Crystal; Case; Theory; Remark; Ru 3d5/2 core-level binding energy relative to EF (calibrated against one experimental peak) [eV]; Ruthenium 3d5/2 core-electron binding energy shift (ΔCEBE) from the same level in the substrate [eV]
clean Ru(0001) surface; "surface Ru atom (bonded to 9 Ru, and to P of the adsorbate; 0.1 Å above the adsorbate-free surface's top heavy atom) beside intact adsorbed PCl3, 0.99 nm⁻² coverage"; PBEsol ΔSCF on r2SCAN+rVV10 geometries; "its lab check passed, but had no case like this; at best metastable, as a reacted form is lower"; 279.79; -0.20